Calculated properties

r2SCAN+rVV10 predicts that a bilayer of α-In2Se3-type In2Te3 (fourfold side down) sliding from AbBcA BaAcB to AbBcA CbBaC stacking (site letters run upward through the stack, cations lowercase and anions uppercase) (remark: a layer's own planes slip at some shifts, so it may keep its form only by symmetry) has a lattice parameter fixed to that of the isolated monolayer of 4.324 Å. r2SCAN+rVV10 predicts that the band of the symmetric C-H stretch of CH3 bonded to Pt (3 modes per cell) at the reacting site after the step Pt(MeCp)Me3 → C9H15Pt* + H* (Pt(MeCp)Me3 dissociates at a C-H bond of the ring's methyl) on clean Ir(111) surface (slab model with a cell area of 1.0 nm²) (remark: not checked against measurements; the product may have lower forms) has an out-of-plane IR intensity per cell of 24 km/mol. rev-vdW-DF2 gives an ordered monolayer of the sulfonic acid C18H38O3S (R-SO3H → RSO3* + ½ H2, R = octadecyl) on bare Pt(111) (remark: this kind of calculation missed its lab check; at one density or more, includes a rearrangement of the surface) a grafting density giving the lowest per-molecule energy (of 3.75, 4.28 and 5) of 4.28 molecules/nm². ωB97M-V/SMD//B3LYP-D4 predicts that the intermediate formed in water when HF cleaves the Si-N bond of Si(OH)3-NH2 (cluster model of Si3N4) (2 further explicit waters, etchant at 1 mol/L, associative path; at this point: adduct) has a Si-N Wiberg bond order (bond to the leaving group) of 0.42, an IAO charge on the central Si atom of 1.91 e, an IAO partial charge of the leaving nitrogen atom of -0.77 e and a Si–F Wiberg index for the newly created bond of 0.48. DFT (r2SCAN) gives an H atom (neighbours Ga at 1.79 Å (which has 4 O), Zn at 1.99 Å (3 O), In at 2.07 Å (4 O); nearest O at 2.47 and 2.56 Å; H at 2.28 Å) at an O vacancy holding two H (charge +2; as one H on metal and a hydroxyl; the missing O was bonded to 1 In, 2 Ga and 1 Zn; nearest metals Ga at 1.7 Å, Zn at 2.0 Å, In at 2.2 Å, Ga at 2.9 Å and In at 3.8 Å) in amorphous In-Ga-Zn oxide (In:Ga:Zn = 2:1:1) (remark: such values missed their lab check, which had only other elements; a learned potential made the glass) a ²H NMR quadrupolar coupling parameter C_Q of -0.027 MHz and an asymmetry parameter of the nuclear quadrupole interaction of 0.29. rev-vdW-DF2//r2SCAN+rVV10 predicts that the reaction O-La(C5H5)2* + H2O → O-La(C5H5)(OH)* + CpH (co-reactant's ligand exchange; following O-H* + LaCp3 → O-La(C5H5)2* + CpH; the grafted La is bonded to two O and two OH of the surface) on OH-terminated α-cristobalite SiO2(101) with 4.9 OH nm⁻² as single silanols (computational cell spanning 1.63 nm^2) (remark: not checked against measurements) has a pre-reaction adsorption energy (negative = energetically favorable) of -0.78 eV, an E_rxn (non-interacting reactants to non-interacting products) of 0.17 eV, an energy of reaction with all products still adsorbed, relative to the isolated reactants of -0.19 eV and a desorption energy of the gas-phase product of 0.36 eV. r2SCAN+rVV10//rev-vdW-DF2 gives the reaction CH3CH(CH2)OH* → CH3C(CH2)OH* + H* on W(110) (remark: the same calculation in rev-vdW-DF2 missed its lab check) a reaction barrier measured from the adsorbed reactant of 0.16 eV. DFT (r2SCAN) predicts that a Zn atom (bonded to 5 O; to 4 O without the defect; 3.70 Å from the defect) at an O vacancy holding one H (charge -1; as H on metal; the missing O was bonded to 3 In and 1 Ga; nearest metals Ga at 1.6 Å, In at 1.8 Å, In at 2.3 Å, In at 2.7 Å and In at 3.4 Å) in amorphous In-Ga-Zn oxide (In:Ga:Zn = 3:1:1) (remark: such values missed their lab check; a learned potential made the glass; metals trap two of the electrons, and in HSE06 such forms are almost never as stable as charge +1) has a ⁶⁷Zn C_Q of 31.4 MHz and an asymmetry parameter of the nuclear quadrupole interaction of 0.56. hybrid DFT (HSE06) gives a complex of silicon substituting for zirconium and silicon substituting for zirconium (SiZr–SiZr) in monoclinic ZrO2 (lowest-energy structure taken separately for each charge) (remark: not checked against measurements) a P_min (q = 0), lowest principal value of the elastic dipole tensor Pij (P > 0 for expansion) of -24.6 eV, an intermediate eigenvalue of the elastic dipole tensor in charge state 0 (positive for lattice expansion) of -10.8 eV and a maximum eigenvalue of the elastic dipole tensor Pij for q = 0 (positive = expansive) of 1.8 eV. DFT (r2SCAN) predicts that an In atom (bonded to 5 O at 2.08 to 2.36 Å) in amorphous In2O3 (defect-free, quenched sample 7) (remark: such values missed their lab check, which had only other elements; a learned potential made the glass) has a ¹¹⁵In nuclear quadrupole coupling constant (C_Q) of 235 MHz and an asymmetry parameter of the nuclear quadrupole interaction of 0.77. G0W0@ωB97X-D3(BJ)//ωB97X-D3(BJ) predicts that gaseous SiF3(StBu) (name: (tert-butanethiolato)trifluorosilane) has an electron binding energy of occupied level 7, numbered downward from the highest with degenerate levels taken together of 14.5 eV, an electron binding energy of occupied level 8, numbered downward from the highest with degenerate levels taken together of 15.4 eV, an electron binding energy of occupied level 9, numbered downward from the highest with degenerate levels taken together of 15.8 eV, an electron binding energy of occupied level 10, numbered downward from the highest with degenerate levels taken together of 15.9 eV, an electron binding energy of occupied level 11, numbered downward from the highest with degenerate levels taken together of 16.0 eV and an electron binding energy of occupied level 12, numbered downward from the highest with degenerate levels taken together of 16.4 eV. r2SCAN molecular dynamics gives the recoil ejection of O from the surface of initially bare cubic TaN(100), then modified (added O: 7.8 per nm²) (T = 0 K, cell area A = 0.77 nm², E_recoil = 11.1 eV, outward and ⊥ surface, outermost O bound to 2 substrate Ta atoms, single trajectory) a change in potential energy ΔU at t = 54.72 fs of 9.07 eV. HSE06 on r2SCAN geometries predicts that an O atom (bonded to 1 In and 3 Zn; 2.82 Å from the defect) at an O vacancy holding two H (charge 0; as two H on metals; the missing O was bonded to 4 Zn; nearest metals Zn at 1.8 Å, Zn at 2.1 Å, Zn at 2.4 Å, Zn at 2.8 Å and Ga at 3.4 Å) in amorphous In-Ga-Zn-O (In:Ga:Zn = 1:3:6) (remark: such values missed their lab check; a learned potential made the glass; the sign means little, as η is near 1) has a ¹⁷O QCC (C_Q) of -1.39 MHz. r2SCAN-D4//ωB97X-D3(BJ) predicts that the gas-phase reaction Rh(Me-amd)(CO)2 + Cl → Rh(CH3NC(CH3)NCH2)(CO)2 + HCl (Me-amd: N,N'-dimethylacetamidinate) (remark: the same calculation in ωB97M-V missed its lab check on activation energies; the saddle lies below the separated products) has an enthalpy of the doublet transition state relative to the separated reactants at 298 K of -101.9 kJ/mol. DD-r2SCAN predicts that a complex of phosphorus substituting for carbon and the carbon vacancy (PC–VC) in 4H-SiC [P63mc, No. 186] (C h site and C k site, spin polarization 1 μB at q=+2, 0 μB at q=+1, metastable atomic arrangement at q=+2) (remark: from an extrapolated curve; such barriers missed their lab check, and real ones can be far lower) has a classical barrier for electron capture at charge state +2 (configuration-coordinate diagram) of 2.25 eV. HSE06 on r2SCAN geometries predicts that an In atom (bonded to 6 O at 2.12 to 2.32 Å) in amorphous In-Ga oxide (In:Ga = 2:1) (defect-free, quenched sample 7) (remark: such values missed their lab check, which had only other elements; a learned potential made the glass; the sign means little, as η is near 1) has a ¹¹⁵In nuclear quadrupole coupling constant (C_Q) of -199 MHz. HSE06 on r2SCAN geometries gives bulk BP (F-43m) in which Ge substitutes for 6.25% of the P (N_Ge = 2.7×10²¹ cm⁻³) (periodic charge-neutral doping, pristine r2SCAN lattice constants, SOC not included) (remark: not checked against measurements; the Fermi level is uncertain) a Fermi level position below the valence band maximum of 0.503 eV and a depth of EF below the CB edge of 2.201 eV. HISS predicts that C on Si's site near the interface of nitrided SiO2 on the polar faces of 4H-SiC (0.9 Å into the amorphous SiO2 from interface 2, the C face, (000-1), of 4H-SiC against nitrided SiO2, at a site bonded to 1 C + 3 O, Fermi level at the VBM of 4H-SiC, against graphite and Si) (remark: one site in one model; its depth differs with its charge; not checked against measurements) has a defect formation energy in charge state +1 of 5.38 eV and a defect formation energy in charge state -1 of 9.99 eV. rev-vdW-DF2 gives SiH2I2 on CH3O-covered, Si-terminated NbSi2(10-12) (CH3O coverage 7.8 nm⁻²) (periodic surface cell of 1.53 square nanometres) (remark: the surface itself rearranges; it may split as it lands) a net Bader charge of the adsorbate of -0.01 e, a ΔΦ_ads of 0.14 eV and an upper end of the adsorbate's harmonic vibrational spectrum of 2188 1/cm. DFT (r2SCAN) predicts that a complex of hafnium substituting for silicon and phosphorus substituting for silicon (HfSi–PSi) in beta-Si3N4 (lowest-energy structure taken separately for each charge) (remark: not checked against measurements) has a relaxation volume ΔV_rel of the -3 charge state, Fermi energy at the valence band edge of 15.1 Å3, a charge-state -3 relaxation volume, Fermi level pinned to the conduction band edge of 8.2 Å3, a rate of change of the formation energy with equibiaxial tensile strain in (001), charge -3, Fermi level at the top of the valence band of -538 meV/%, a minimum ∂E_form/∂ε over orientations, uniaxial tension along [100] with lateral relaxation, charge state -3, Fermi level at Ev of -239 meV/% and a maximum strain derivative of the defect formation energy over orientations, uniaxial tension along [100], charge state -3, Fermi level at the VBM of -73 meV/%. ωB97M-V/C-PCM//B3LYP-D4 gives the reaction in which OH⁻ cleaves the Nb–N bond of NbO(OH)2-NHNbO(OH)2, a model fragment of an oxidised niobium nitride surface, in an aqueous medium (3 more waters included explicitly, 1 mol dm⁻³ etchant, proceeds by hydrolysis) (remark: this method missed its lab check; the metal has fewer neighbors than in many solids, so may react far more easily than its film; the metal may hold too few waters; ωB97M-V's barriers on metals are below measured ones; forms with a further bridge, which can be much lower, were left out) an activation free energy at 25 °C (largest rise from the reactants or any earlier minimum) of 20.7 kJ/mol and a log₁₀(k_TST/s⁻¹) per bond (25 °C, [etchant] = 1 M) of 9.2. PBEsol on HSE06 geometries gives Sn on Si's site next to interstitial Cu in diamond cubic Si [Fd-3m] (charge 0, spin 1/2, about C2v symmetry, nucleus: Si with 4 Si at 2.35 to 2.36 Å, 4.8 Å from the atom with the most spin, mean of 2 alike) (remark: probably depends on the cell's size) a Voronoi atomic spin population ρ of 0.028 electrons. DD-PBE0 on HSE06 geometries predicts that a complex of carbon substituting for oxygen and zirconium substituting for hafnium (CO–ZrHf) in ferroelectric orthorhombic HfO2 (charge +1, spin 1/2, on the O site with 4 Hf at a mean 2.18 Å, about C1 symmetry, nucleus: C with 1 O at 1.43 Å, 3 Hf at 2.22 to 2.52 Å and 1 Zr at 2.25 Å, part of the defect and with the most spin) (remark: the electron may be partly the host's own) has a ¹³C isotropic hyperfine parameter a_iso of 52.4 MHz, a b(¹³C) (where A∥ = a + 2b) of 62.5 MHz and a Voronoi atomic spin population ρ of 0.640 electrons. TASK on r2SCAN geometries predicts that heavily V-doped Si3Ge (P-4m2) with 2.08% substitution on the Si sublattice (7.5×10²⁰ cm⁻³) (ordered alloy, periodic neutral dopants, site beside 2 Si and 2 Ge, undoped r2SCAN lattice, site symmetry mm2, no SOC) (remark: not checked against measurements; another form is close in energy, and other methods may prefer it) has a fraction of the conduction band edge state on vanadium of 1.3 % and a CB edge exchange splitting (minority spin minus majority spin) of 0.008 eV. DFT (r2SCAN) predicts that an O atom (bonded to 3 In at 2.03 to 2.20 Å) in a-InZnO (In:Zn = 2:1) (quenched, defect-free, sample ID 5) (remark: such values missed their lab check; a learned potential made the glass) has a ¹⁷O QCC (C_Q) of 3.65 MHz and an asymmetry parameter of the nuclear quadrupole interaction of 0.86. RPBE gives Zn cluster with 5 atoms on Mo(110) (lowest-energy structure found, unreacted with the surface) (remark: the same calculation in r2SCAN+rVV10 missed its lab check) a binding energy per atom relative to isolated adatoms (positive = bound) of 0.12 eV, an E_(N−1) + E1 − EN (adsorbed clusters and isolated adatom) of 0.19 eV, a ΔE per atom relative to bulk metal of -0.51 eV, a binding energy per atom relative to free atoms (positive = bound) of 1.26 eV and a reaction energy for dissociation into adsorbed fragments of 3 and 2 atoms of 0.27 eV. optB86b-vdW gives a bilayer of MoSiGeN4 (N-Ge-N-Mo-N-Si-N from the bottom) on MoSi2N4 in AbBcBbA CbBaBbC stacking (site letters run upward, cations lowercase and anions uppercase, layers constrained to equal in-plane lattice constants) (remark: not checked against measurements) an energy of the valence band top measured from the vacuum level above of -4.911 eV and a conduction band edge Ec relative to the vacuum level on the upper side of -3.899 eV. HSE06 on r2SCAN geometries gives an added Sn atom in a-SiCN:H (H content 21 at.%) (ground-state site in each structural model, averaged over models) (remark: not checked against measurements; the glass is a bond-switching model; the guest binds to a flaw of the glass in some cells) a transition level ε(2+/0) measured from the VBM of 1.55 eV. r2SCAN+rVV10 gives the band of the skeletal bend at C bonded to Mo and O (mixed with the skeletal bend at Mo bonded to five C and four Cu; the 2nd highest in wavenumber of 3 such; 4 modes per cell) at the reacting site after the step Mo(CO)6 → Mo(CO)5* + CO* on clean Cu(111) surface (slab model with a cell area of 0.9 nm²) (remark: the product may have lower forms) a weight of the assigned motion in the band of 65 %. DFT (r2SCAN) predicts that substitutional W on the Ni site in amorphous Ni50Zr50 (site-averaged) (remark: not checked against measurements; a learned potential made the glass; only 1 site gave a value; sites were chosen for an easy hop of the host's atom) has a dopant–vacancy pair binding energy, adjacent Ni vacancy, positive if attractive of -0.07 eV and a barrier to jump into a neighbouring Ni vacancy of 0.73 eV. PBEsol (partly with r2SCAN force constants) + T-matrix and Boltzmann transport predicts that cobalt substituting for aluminum (CoAl) in w-AlN (charge state +1, 5 unpaired electrons, free-carrier scattering neglected, defect concentration 1 × 10²⁰ cm⁻³, directionally averaged) (remark: the same calculation in r2SCAN missed its lab check on dopants that give free carriers; the defect's scattering is probably a little low; leaves out scattering by the defect's spin or reorientation) has a phonon thermal conductivity at 300 K with defect-induced force-constant changes but no mass difference of 246 W m⁻¹ K⁻¹. HSE06 on r2SCAN+rVV10 geometries predicts that antipolar Pbca-HfO2 with 3.12% of the host cations replaced by lanthanum and 3.12% by vanadium (no applied stress, one SQS realization with cell contents Hf30LaVO64) (remark: not checked against measurements) has a calculated energy gap (counting any defect levels) of 3.00 eV.